Compound; Space group; Case; Method; Work of adhesion to GaN(10−10) by r2SCAN [J/m²]; Wetting ratio with GaN(10−10) by r2SCAN; Energy of the interface with GaN(10−10) by r2SCAN [J/m²]
YTa2N4; Cmcm; partner: GaN(10-10), face: (0 1 0); DFT-r2SCAN; 1.46; 0.26; 3.22